Calculated properties

When the aqueous equilibrium [FeF2(H2O)4] ⇌ [FeF2(OH)(H2O)3]⁻ + H⁺ is calculated with ωB97M-V/SMD//B3LYP-D4 with 12 explicit outer waters (remark: this method missed its lab check; the method's mean absolute error on like measurements is 1.6 log units), the pK_a at 25 °C is 12.2 and the standard Gibbs free energy of reaction at 25 °C is 69.5 kJ/mol.
We ran rev-vdW-DF2 on the cyclo[CH₂CH₂CH₂CH₂CH] ring adsorbed on Si-terminated PtSi(011) (b < a < c setting) and found that its adsorbate net charge from Bader charge analysis is -0.58 e, its adsorbate-induced work function change, one adsorbate per 1.58 nm² is -0.34 eV and its harmonic ν_max of the adsorbate is 2990 cm^-1.
When an In atom (bonded to 4 O; to 5 O without the defect; 2.71 Å from the defect) at an O vacancy holding one H (charge +1; as H on metal; the missing O was bonded to 2 In, 1 Ga and 1 Zn; nearest metals Ga at 1.9 Å, Zn at 2.5 Å, In at 2.7 Å, In at 3.1 Å and In at 3.6 Å) in a-InGaZnO (In:Ga:Zn = 3:2:1) is calculated with r²SCAN (remark: such values missed their lab check, which had only other elements; a learned potential made the glass), the indium-115 quadrupolar coupling C_Q is -385 MHz and the quadrupolar asymmetry parameter ηQ is 0.25.
We ran ωB97M-V//PBE0-D3(BJ) in PySCF on the gas-phase reaction VI4 + H2O → VI3(OH) + HI (remark: not checked against measurements) and found that its ΔH_rxn at 298 K is 0.8 kJ/mol.
When Cl(O) in rhombohedral lanthanum aluminate is calculated with DD-RSH-CAM (remark: a further charge may be stable; this method missed its lab check), the highest thermodynamically stable charge state is 1 e and the q_min (lowest stable charge state) is 0.00 e.
We ran r²SCAN ΔSCF on r²SCAN+rVV10 geometries on a C atom (in a molecule with no bond to the surface; bonded to 3 H and Hf; C-Hf 2.24 Å) of intact adsorbed HfCp2Me2 on amorphous SiO₂ surface with OH at an areal density of 4.1 nm⁻² (at a coverage of 0.69/nm²) (remark: not checked against measurements; one small patch, and a learned potential made the glass; the surface is metastable, as it has a lower form) and found that its core-level C 1s binding-energy shift (relative to C bonded to 3 H and Hf in gaseous HfCp2Me2) is -0.47 eV, its initial-state part of the C 1s shift (relative to C bonded to 3 H and Hf in gaseous HfCp2Me2) is 0.35 eV and its final-state (screening) part of the C 1s shift (relative to C bonded to 3 H and Hf in gaseous HfCp2Me2) is -0.82 eV.
We ran transition-state theory on r²SCAN+rVV10 on the reaction [C4H7O]* + HfCp(NMe2)3 → NMe2* + [C4H7O]Hf(C5H5)(NMe2)2* (HfCp(NMe2)3 = (cyclopentadienyl)tris(dimethylamido)hafnium) at a full inhibitor layer of butanal (bound by butanal → C4H7O* + ½ H2; 3.8 per nm²), less one molecule per cell, on bare Ru(0001) slab (1.57 nm² surface unit cell, gas-phase pressure of 10 Pa) (remark: not checked against measurements; from a constrained structure, not a true saddle; the product can fall back, so it assumes a further step that takes 1 s; with estimated vibrations) and found that its log10 of the net rate per site in s⁻¹ at 150 °C, ignoring competing reactions is -4.3, its log10 of the net rate per site in s⁻¹ at 250 °C, ignoring competing reactions is -5.6 and its log10 of the net rate per site in s⁻¹ at 350 °C, ignoring competing reactions is -7.9.
We ran HSE06 on r²SCAN+rVV10 geometries on Ce-substituted Pbca HfO₂ (antipolar orthorhombic), Ce/(all cations) = 3.12% (fully relaxed, single Hf₃₁CeO₆₄ SQS) (remark: not checked against measurements) and found that its energy of the highest filled state with respect to the polar Pca2_1 phase's, with the anions as the alignment reference is -0.12 eV and its anion-aligned conduction band edge, with the polar Pca21 phase's conduction band edge as zero is -0.01 eV.
When a C atom (bonded to H, N and 2 C; C-N 1.46 Å, C-C 1.52 to 1.53 Å) of gaseous N,N'-diisopropylacetamidine (HiPr-amd) (isolated molecular species) is calculated with RPBE ΔSCF on r²SCAN+rVV10 geometries, the C 1s core-electron binding energy (CEBE) relative to vacuum after calibration to a single measured line is 291.23 eV and the C 1s core-level shift with respect to C bound to 4 H atoms in gaseous CH₄ is 0.39 eV.
When an In atom (neighbours O at 2.10, 2.11, 2.17, 2.17 and 2.35 Å; H at 2.17 Å; nearest metal Zn at 3.08 Å; 2.17 Å from the defect) at an O vacancy holding one H (charge 0; as H on metal; the missing O was bonded to 2 In, 1 Ga and 1 Zn; nearest metals Zn at 1.9 Å, Ga at 1.9 Å, In at 2.0 Å, In at 2.4 Å and Zn at 3.2 Å) in non-crystalline InGaZnO₄ formed by cooling at 3 kelvin per picosecond is calculated with r²SCAN (remark: a learned potential made the glass; it may ionize in a larger cell; this form is never the stable one in HSE06), the integrated s spin density within the atom's PAW sphere is 0.003 electrons, the p-orbital spin population in the atom's PAW sphere is 0.005 electrons and the d-orbital spin population in the atom's PAW sphere is 0.004 electrons.
We ran r²SCAN on a Zn atom (bonded to 5 O; 3.86 Å from the defect) at an O vacancy (charge +2; the missing O was bonded to 4 Zn; nearest metals Zn at 2.2 Å, Zn at 2.3 Å, Zn at 2.5 Å, Zn at 2.6 Å and Zn at 2.7 Å) in a-InGaZnO (In:Ga:Zn = 1:3:6) (remark: such values missed their lab check; a learned potential made the glass) and found that its ⁶⁷Zn quadrupolar coupling constant C_Q is -20.3 MHz and its quadrupolar asymmetry parameter ηQ is 0.20.
We ran HSE on S(F) in alpha-calcium fluoride (remark: not checked against measurements) and found that its free-to-bound emission linewidth at 300 K (hole capture in charge state -1) is 0.73 eV.
We ran B2GP-PLYP-D3(BJ)//ωB97X-D3(BJ) on the gas-phase dissociative ionization e⁻ + GaH(OiPr) → Ga(OiPr)⁺ + H + 2 e⁻ (remark: not checked against measurements) and found that its thermodynamic threshold energy at 0 K is 9.84 eV.
We ran r²SCAN+rVV10 on initially bare C-type (bixbyite) In₂O₃(111) after HBr adsorption to a surface coverage of 6.8 per square nanometer (lateral cell area of 1.78 nm²) (remark: a rebuilt layer, which a real surface needn't reach) and found that its Q_Bader (mean, before modification) of surface In that ends up bonded to 1 added Br is 1.89 e, its Q_Bader (mean, after modification) of surface In bonded to 1 added Br is 1.92 e, its ⟨d(In–O)⟩ of the intact back bonds before modification for surface In bonded to 1 of the added Br atoms is 2.149 angstrom and its mean In–O back-bond length after modification, intact back bonds of surface In bonded to 1 added Br is 2.181 angstrom.
When a Ga atom (bonded to 4 O at 1.83 to 1.88 Å) in amorphous In-Ga-Zn oxide (In:Ga:Zn = 1:1:2) (defect-free, quenched sample 5) is calculated with HSE06 on r²SCAN geometries (remark: such values missed their lab check; a learned potential made the glass), the ⁷¹Ga C_Q is -9.6 MHz.
We ran r²SCAN on r²SCAN+rVV10 geometries on the reaction Si-CH3 + NH3 → Si-NH2 + CH4 of one molecule with one Si-CH3 bond in OSG (SiCOH) with two methyl groups per three Si atoms (modeled as Si₂₇C₁₈O₄₅H₅₄) (single typical site: bond length 1.83 Å, Si under attack with 3 O and 1 C neighbors, departing C with 3 H and 1 Si neighbors and angles to the bond of 108°, 111° and 113°) (remark: the same calculation in r2SCAN+rVV10 missed its lab check on reaction energies; the glass is a bond-switching model) and found that its energy of reaction (referenced to the free gas and pristine glass, with the byproduct desorbed to the gas phase, negative when favorable) is -0.81 eV.
When the reaction O-H* + WF6 → O-WF5* + HF at a full inhibitor layer of bis(dimethylamino)dimethylsilane (bound by SiMe2(NMe2)2 + H* → SiC4H12N* + C2H7N; 1.8 per nm²) on a-Al₂O₃ slab with 7.2 surface OH per nm² (lateral cell area: 1.11 nm²) is calculated with HSE06-D3(BJ)//r²SCAN+rVV10 (remark: not checked against measurements; one patch of a glass that a learned potential made; the slab has a lower form; the top may be a constrained point on the way into the layer), the transition-state energy relative to the separated reactants is 0.06 eV and the shift of the transition-state energy by the inhibitor, inhibited less uninhibited surface, each at its best site is 0.76 eV.
We ran transition-state theory on rev-vdW-DF2//r²SCAN+rVV10 on the reaction Ru(PhEt)(Et-chd) → Ru(PhEt)* + Et-chd* (Ru(PhEt)(Et-chd) = (1-ethyl-1,4-cyclohexadiene)(ethylbenzene)ruthenium) at a full inhibitor layer of butanal (bound by butanal → C4H7O* + ½ H2; 5.6 per nm²) on bare TiN(100) (1.78 nm² cell, gas at 10 Pa) (remark: not checked against measurements; from a constrained structure, not a true saddle; its electronic state is in doubt; with estimated vibrations) and found that its log10 of the first-order rate constant for reaction of the adsorbed species, in s⁻¹, at 250 °C is -43.0.
When the reaction Ga(CH3)3(g) + H* → Ga(CH3)2* + CH4(g) (exchange with a surface group; the molecule's C atom bonds to the surface group's H atom, and the rest of the molecule stays on the surface) at a surface P atom on H-passivated InP(001) with a 2×2 reconstruction (one H per dimer, 1.39 nm² cell) is calculated with transition-state theory on ωB97M-V//r²SCAN+rVV10 (remark: not checked against measurements), the log₁₀ of the rate of crossing the barrier from the gas, per free site, in s⁻¹, at p = 1 Torr and T = 400 °C is -2.2, the log₁₀ of the rate of crossing the barrier from the gas, per free site, in s⁻¹, at p = 1 Torr and T = 550 °C is -1.7, the log₁₀ of the rate of crossing the barrier from the gas, per free site, in s⁻¹, at p = 1 Torr and T = 700 °C is -1.3, the log₁₀ of the first-order rate constant for reaction from the adsorbed state, in s⁻¹, at 400 °C is 3.5, the log₁₀ of the first-order rate constant for reaction from the adsorbed state, in s⁻¹, at 550 °C is 5.2 and the log₁₀ of the first-order rate constant for reaction from the adsorbed state, in s⁻¹, at 700 °C is 6.3.
We ran DD-r²SCAN on the Nᵢ-P(N) associate in hexagonal gallium nitride (lowest-energy configuration for each charge state) (remark: not checked against measurements) and found that its trap level Et − Ev (0/1-) is 3.14 eV, its pressure coefficient of the (0/-1) transition level relative to the valence band maximum is 6 meV/GPa and its rate of change with pressure of EC − ET for the (0/-1) level is 32 meV/GPa.
When the aqueous cleavage of the Si-C bond of SiF3-CH3 (a cluster model of a low-k organosilicate) by acid hydrolysis with H3O⁺ (2 further explicit waters, etchant at 1 mol/L, associative path) is calculated with B3LYP-D4/C-PCM (remark: this method missed its lab check; probably too high, as the hydronium must stay beside the bond), the Gibbs free energy increase at 25 °C between the two points that define the ωB97M-V barrier is 194.0 kJ/mol.
When a Ga atom (bonded to 4 O at 1.78 to 1.90 Å) in a-InGaZnO (In:Ga:Zn = 2:2:1) (quenched structure 7, no defects) is calculated with r²SCAN with semicore states (remark: such values missed their lab check; a learned potential made the glass), the ⁷¹Ga C_Q is -21.4 MHz.
When off-center C on the Pt site in PtAl (space group P2₁3) is calculated with LAK + defect scattering theory (remark: not checked against measurements; only the initial slope, as a whole at.% may add far less), the specific residual resistivity (dilute limit) is 165 μΩ cm per at.%.
When Si at the Cu(111)/TiN(111) coincidence interface with Ti-terminated TiN (solute coverage 1 atom per 0.66 nm², 4:3 coincidence cell, 30° rotation, TiN strained -2.4% and -2.4%) is calculated with r²SCAN (remark: not checked against measurements; an idealized interface, with no sites tried inside the TiN), the energy change on moving the solute from a substitutional site in bulk Cu to the most stable segregation site is -0.59 eV.